formula	space group	functional	result
orthorhombic Rh<sub>5</sub>Ir<sub>3</sub>	Pmm2	r2SCAN meta-GGA	Rh 4d PDOS at E<sub>F</sub> (states/eV/Rh atom) 1.15; Ir 5d PDOS at E<sub>F</sub> (states/eV/Ir atom) 0.85
CoPd4Au	Pmmm	r2SCAN meta-GGA	Co 3d PDOS at E<sub>F</sub> (states/eV/Co atom) 0.86; Pd 4d PDOS at E<sub>F</sub> (states/eV/Pd atom) 0.58; Au 5d PDOS at E<sub>F</sub> (states/eV/Au atom) 0.22
SnIrSe4	C2/m	r²SCAN+rVV10	Sn 5s PDOS at E<sub>F</sub> (states/eV/Sn atom) 0.013; Sn 5p PDOS at E<sub>F</sub> (states/eV/Sn atom) 0.064; Ir 5d PDOS at E<sub>F</sub> (states/eV/Ir atom) 0.89; Se 4p PDOS at E<sub>F</sub> (states/eV/Se atom) 0.68
Ni3Pt	I4/mmm	r2SCAN meta-GGA	Ni 3d PDOS at E<sub>F</sub> (states/eV/Ni atom) 1.27; Pt 5d PDOS at E<sub>F</sub> (states/eV/Pt atom) 0.50
rhombohedral BaNiRh<sub>2</sub>	R-3m	r2SCAN meta-GGA	Ba 5d PDOS at E<sub>F</sub> (states/eV/Ba atom) 0.068; Ni 3d PDOS at E<sub>F</sub> (states/eV/Ni atom) 1.37; Rh 4d PDOS at E<sub>F</sub> (states/eV/Rh atom) 0.74
orthorhombic Y<sub>3</sub>CoAg<sub>2</sub>	Cmmm	r2SCAN meta-GGA	Y 4d PDOS at E<sub>F</sub> (states/eV/Y atom) 0.72; Co 3d PDOS at E<sub>F</sub> (states/eV/Co atom) 0.32; Ag 4d PDOS at E<sub>F</sub> (states/eV/Ag atom) 0.066
rhombohedral TaSe	R-3m	r²SCAN+rVV10	Ta 5d PDOS at E<sub>F</sub> (states/eV/Ta atom) 0.56; Se 4p PDOS at E<sub>F</sub> (states/eV/Se atom) 0.095
Sc3In3UTe8	R-3m, no. 166	r²SCAN+rVV10	Te 5p PDOS at E<sub>F</sub> (states/eV/Te atom) 0.082